First-principles data

formula & symmetry & case & theory & remark & result \\
\hline
cubic AlRh & Pm$\bar{3}$m & titanium atoms randomly occupying aluminum lattice sites, 2.8 defects per 100 lattice sites, i.e. 6% of the Al sublattice & DFT (PBEsol) & - & theoretical density 8.23 g/cm3; volumetric strain with respect to the ideal crystal with an equal number of sites (error bar of at least 0.5 percentage points) 0.9 % \\
monoclinic P21/c HfO$_2$ with 6.25% cation-site Tm doping and 1.56% of O sites vacant for charge compensation & - & no applied stress, one SQS realization with cell contents Hf$_{30}$Tm$_2$O$_{63}$ & r2SCAN+rVV10 & - & calculated density 10.064 g/cm3; effective IR-active phonon frequency 343 cm-1 \\
tetragonal Al$_2$Cu & I4/mcm & sulfur atoms randomly occupying aluminum lattice sites, 11.9 defects per 100 lattice sites, i.e. 18% of the Al sublattice & DFT (PBEsol) & the lattice partly rebuilt itself on relaxing & theoretical density 4.42 g/cm3; volumetric strain with respect to the ideal crystal with an equal number of sites (error bar of at least 0.5 percentage points) 3.2 % \\
amorphous-phase GeO$_2$ & - & for a set of 5 structural models, each with 108 atoms & r2SCAN+rVV10 & a learned potential made the glass & density 3.62 g/cm³ \\
cubic CoSi$_2$ & Fm$\bar{3}$m & rhodium atoms randomly occupying cobalt lattice sites, 12.1 defects per 100 lattice sites, i.e. 36% of the Co sublattice & DFT (PBEsol) & - & theoretical density 5.46 g/cm3; volumetric strain with respect to the ideal crystal with an equal number of sites (error bar of at least 0.5 percentage points) 6.2 % \\
cubic ZrAl$_3$ & Pm$\bar{3}$m & antisite mixing between the sublattices, degree of long-range order η = 0.00, 1 for perfect order, 0 for a random alloy & DFT (PBEsol) & the lattice partly rebuilt itself on relaxing; a cell changed shape, which a film might not allow & theoretical density 4.01 g/cm3; volumetric strain with respect to the ideal crystal with an equal number of sites (error bar of at least 0.5 percentage points) 5.4 % \\
cubic AlZr$_3$ & Pm$\bar{3}$m & aluminum atoms randomly occupying zirconium lattice sites, 5.8 defects per 100 lattice sites, i.e. 8% of the Zr sublattice & DFT (PBEsol) & - & theoretical density 5.94 g/cm3; volumetric strain with respect to the ideal crystal with an equal number of sites (error bar of at least 0.5 percentage points) -1.6 % \\
solid Mg(C7H19Si2)2(C4H10O) (C7H19Si2 has SMILES C[Si](C)(C)[CH-][Si](C)(C)C, C4H10O has SMILES CCOCC) & - & molecular crystal, C2221, Z = 2 (primitive cell) & rev-vdW-DF2 & - & calculated density 1.034 g/cm3; shortest cell axis length 9.588 Å; second largest of the lattice parameters a, b and c 16.533 Å; length of the longest crystallographic axis 16.914 Å \\
Cu & Fm-3m & randomly placed Sb atoms on Cu sites, 2.9 per 100 lattice sites & DFT (PBEsol) & - & theoretical density 9.31 g/cm3; volumetric strain with respect to the ideal crystal with an equal number of sites (error bar of at least 0.5 percentage points) 3.3 % \\
polar orthorhombic (Pca21) Hf0.5Zr0.5O2 with Mg on 6.25% of the cation sites and W on 6.25% of the cation sites & - & stress-free, one quasi-random Hf14Zr14Mg2W2O64 cell & r2SCAN+rVV10 & - & calculated density 8.156 g/cm3; effective IR-active phonon frequency 304 cm-1 \\
amorphous solid Ru$_{72}$Si$_{18}$N$_{10}$ & - & melt-quench model & DFT (PBEsol) & a learned potential made the glass & mass per unit volume 10.2 g/cm3 \\
cubic W & Im$\bar{3}$m & bromine atoms randomly occupying tungsten lattice sites, concentration of 3.0 per 100 host sites & DFT (PBEsol) & - & theoretical density 19.3 g/cm3; volumetric strain with respect to the ideal crystal with an equal number of sites (error bar of at least 0.5 percentage points) 0.3 % \\
TiSi & Pnma & randomly placed interstitial C atoms, 6.2 per 100 lattice sites & DFT (PBEsol) & the interstitials may not be on their most stable site & theoretical density 4.32 g/cm3; volumetric strain with respect to the ideal crystal with an equal number of sites (error bar of at least 0.5 percentage points) 2.6 % \\
bulk solid SeOF$_2$ & - & molecular crystal, space group Pca21, 4 formula units per primitive cell & rev-vdW-DF2 & the crystal's bond lengths may be wrong, to judge by measurements & calculated density 3.453 g/cm3; shortest cell axis length 5.506 Å; second largest of the lattice parameters a, b and c 6.112 Å; length of the longest crystallographic axis 7.600 Å; lowest optical phonon frequency at Γ 38 cm-1 \\
cubic AlNi & Pm$\bar{3}$m & indium atoms randomly occupying aluminum lattice sites, 25.0 defects per 100 lattice sites, i.e. 50% of the Al sublattice & DFT (PBEsol) & - & theoretical density 8.00 g/cm3; volumetric strain with respect to the ideal crystal with an equal number of sites (error bar of at least 0.5 percentage points) 15.3 % \\
solid Cr(tBu-amd)2(C4H6N3) (C4H6N3 has SMILES Cc1n[n-]c(C)n1) & - & molecular crystal, space group C2/c, Z = 2 in the primitive cell & rev-vdW-DF2 & - & calculated density 1.190 g/cm3; unique-axis cell parameter 16.311 Å; lowest optical phonon frequency at Γ 12 cm-1 \\
solid HgI2 & - & layered structure, space group P42/nmc, 8 formula units per primitive cell & rev-vdW-DF2 & - & calculated density 6.214 g/cm3; lattice constant a 8.803 Å; lattice constant c 12.535 Å; lowest optical phonon frequency at Γ 12 cm-1 \\
polar orthorhombic (Pca21) Hf0.25Zr0.75O2 with La on 12.5% of the cation sites and compensating vacancies on 3.12% of the O sites & - & stress-free, one quasi-random Zr21Hf7La4O62 cell & r2SCAN+rVV10 & the polar phase is strongly distorted & calculated density 6.982 g/cm3; effective IR-active phonon frequency 265 cm-1 \\
polar orthorhombic (Pca21) Hf0.5Zr0.5O2 with La on 6.25% of the cation sites, Gd on 6.25% of the cation sites and compensating vacancies on 3.12% of the O sites & - & stress-free, one quasi-random Hf14Zr14La2Gd2O62 cell & r2SCAN+rVV10 & - & calculated density 8.017 g/cm3; effective IR-active phonon frequency 285 cm-1 \\
solid La2(C2H12B2N)6 (C2H12B2N has SMILES [BH3-][N+]([BH3-])(C)C) & - & molecular crystal, space group Pna21, 4 formula units per primitive cell, hypothetical packing copied from the Y analogue & rev-vdW-DF2 & - & calculated density 1.249 g/cm3; shortest cell axis length 9.386 Å; second largest of the lattice parameters a, b and c 14.035 Å; length of the longest crystallographic axis 28.600 Å \\
tetragonal (P42/nmc) HfO2 with La on 6.25% of the cation sites and compensating vacancies on 1.56% of the O sites & - & clamped to the polar phase's (001) plane at 0% biaxial strain, in its own lowest orientation, one quasi-random Hf30La2O63 cell & r2SCAN+rVV10 & the tetragonal cell is distorted, and is tetragonal only on average & calculated density 10.123 g/cm3; effective IR-active phonon frequency 254 cm-1 \\
solid Cr(C12H18)(CO)3 (C12H18 has SMILES Cc1c(C)c(C)c(C)c(C)c1C) & - & molecular crystal of Pbca symmetry, primitive cell containing 8 formula units & rev-vdW-DF2 & - & calculated density 1.472 g/cm3; shortest cell axis length 13.165 Å; second largest of the lattice parameters a, b and c 13.551 Å; length of the longest crystallographic axis 15.091 Å; lowest optical phonon frequency at Γ 24 cm-1 \\
t-Hf$_{0.5}$Zr$_{0.5}$O$_2$ (space group P42/nmc) co-doped with 6.25% Al and 3.12% Ti on cation sites plus 1.56% compensating V_O per O site & - & no applied stress, one SQS realization with cell contents Zr$_{15}$Hf$_{14}$Al$_2$TiO$_{63}$ & r2SCAN+rVV10 & the tetragonal cell is distorted, and is tetragonal only on average & calculated density 7.783 g/cm3; effective IR-active phonon frequency 260 cm-1 \\
solid Pd(C11H21N2)2 (C11H21N2 has SMILES CC(=CC(C)=NC(C)C)[N-]C(C)C) & - & molecular crystal, space group P$\bar{1}$, Z = 2 in the primitive cell & rev-vdW-DF2 & - & calculated density 1.357 g/cm3 \\
Mg/Ti co-substituted wurtzite GaN with cation-site fractions of 16.7% Mg and 16.7% Ti & - & (0001) film, in-plane biaxial strain +2%, a single quasi-random Ga$_{32}$Mg$_8$Ti$_8$N$_{48}$ configuration & r2SCAN+rVV10 & - & calculated density 5.032 g/cm3; effective polar-mode frequency perpendicular to the c-axis 517 cm-1; effective polar phonon frequency along c 478 cm-1 \\
monoclinic (P21/c) HfO2 with Al on 3.12% of the cation sites, Y on 3.12% of the cation sites and compensating vacancies on 1.56% of the O sites & - & stress-free, one quasi-random Hf30AlYO63 cell & r2SCAN+rVV10 & - & calculated density 9.828 g/cm3; effective IR-active phonon frequency 341 cm-1 \\
cubic Cr$_3$Si & Pm$\bar{3}$n & randomly distributed Cr vacancies, starting from ferromagnetic order, with defects on 8% of chromium positions, or 6.2 out of 100 sites in the crystal & DFT (PBEsol) & from only one cell & theoretical density 6.53 g/cm3; volumetric strain with respect to the ideal crystal with an equal number of sites (error bar of at least 0.5 percentage points) -1.8 % \\
monoclinic P21/c Hf$_{0.25}$Zr$_{0.75}$O$_2$ with 12.5% cation-site Ga doping and 3.12% of O sites vacant for charge compensation & - & no applied stress, one SQS realization with cell contents Zr$_{21}$Hf$_7$Ga$_4$O$_{62}$ & r2SCAN+rVV10 & - & calculated density 6.680 g/cm3; effective IR-active phonon frequency 345 cm-1 \\
solid-state Nd(iPr-guan)3 & - & molecular crystal, space group C2/c, Z = 4 in the primitive cell & rev-vdW-DF2 & - & calculated density 1.281 g/cm3; unique-axis cell parameter 12.644 Å \\
solid Tl4(OtBu)4 & - & molecular crystal, space group P-43n, 8 formula units per primitive cell & rev-vdW-DF2 & - & calculated density 2.909 g/cm3; lattice constant 17.178 Å \\
Sr- and Ta-codoped o-Hf$_{0.5}$Zr$_{0.5}$O$_2$ (Pca2₁), Sr at 6.25% and Ta at 12.5% of the cation sublattice & - & no applied stress, one SQS realization with cell contents Hf$_{13}$Zr$_{13}$Ta$_4$Sr$_2$O$_{64}$ & r2SCAN+rVV10 & - & calculated density 8.304 g/cm3; effective IR-active phonon frequency 284 cm-1 \\
cubic AlNb$_3$ & Pm$\bar{3}$n & aluminum atoms randomly occupying niobium lattice sites, 6.2 defects per 100 lattice sites, i.e. 8% of the Nb sublattice & DFT (PBEsol) & - & theoretical density 7.01 g/cm3; volumetric strain with respect to the ideal crystal with an equal number of sites (error bar of at least 0.5 percentage points) -0.5 % \\